Simulation summary

With PBE+D3(BJ), we obtain for TiPtSe4 (C2/m) an average distance from Pt to its 6 nearest neighbors of 2.539 Å and an average distance from Ti to its 6 nearest neighbors of 2.555 Å.